Computed values

Compound; Space group; System; Method; Elastic Debye temperature [K]
Ti₃Ta₂N₄ (titanium tantalum nitride); C2/m; under 4 GPa pressure; PBEsol; 590.1
YGe₃ (yttrium germanide); Cmcm; under 2 GPa pressure; PBEsol; 374.5
SrScS₂ (strontium scandium sulfide); R3̄m; keeping the CaScS₂ lattice; PBEsol; 467.0
WSnPt₂S₈ (tungsten tin platinum sulfide); C2/m; -; GFN1-xTB (tight binding); 163.5
Y₂HgAl intermetallic; P4/mmm; -; r2SCAN; 259.3
KLiTlP (potassium lithium thallium phosphide); R3m; -; PBEsol+D3(BJ); 209.9
RbAlP (rubidium aluminum phosphide); C2/m; keeping the RbInP lattice; PBEsol; 215.5
Y₄AsSb₂Se; P2/m; -; r2SCAN; 313.8